First-principles data

According to r2SCAN ΔSCF on r2SCAN+rVV10 geometries, a Hf atom (bonded to 4 Cl, and to 2 N of the surface) of intact adsorbed HfCl4 on bare β-Si3N4 (10-10) surface (at a coverage of 0.76/nm²) (remark: not checked against measurements; partly dissociated, with a bond stretched by over 18%; at best metastable, as a reacted form is lower; less sure for a transition metal in a compound) has a Hf 4f7/2 XPS shift due to initial-state effects, relative to Hf with 4 bonded Cl neighbors in HfCl4 vapor of 1.31 eV.